| Formula | Space group | Case | Method | Remark | Theoretical electronic band gap [eV] | measured |
|---|---|---|---|---|---|---|
| Pb2ZrHfO6 | Pmm2 | - | HSE06@PBE | - | 3.25 | - |
| HfZrTiN3 | P3m1 | +0.8% biaxial strain in the (0001) plane | DFT (PBEsol) | - | 0.00 | - |
| Ga3N2P | P63mc | - | PW91 | - | 0.00 | - |
| Cu4Al3 | C2/m | under biaxial strain of +2% in the (001) plane | r2SCAN meta-GGA | - | 0.00 | unstrained Cu4Al3 (monoclinic): band gap = 0 eV (metallic, no gap) |
| PtPdNiSi6 | Imm2 | - | WC | - | 0.00 | - |
| HfZr2Nb2N5 | I4mm | at a pressure of 20 GPa | DFT-LDA | - | 0.00 | - |
| In3NO3 | R-3m | - | DFT (PBE) | doubtful: the gap is so narrow that the bands may be crossed or inverted | 0.08 | - |
| In2GaS3 | Immm | under biaxial strain of +1.5% in the (001) plane | RPBE | - | 0.00 | - |
| Rh2O3(II)-type In2O3 | - | - | HSE06@PBE | - | 2.42 | In2O3 (cubic bixbyite, Ia-3): optical gap = 3.75 eV |
| TiCrS4 | P-6m2 | - | DFT (PBE) | doubtful | 0.00 | - |
| KLaTi2O6 | I-42m | - | r2SCAN meta-GGA | - | 2.35 | - |
| cubic Na3SbSe4 | - | under biaxial strain of -2.4% in the (001) plane | PBE+D3(BJ) | - | 0.73 | - |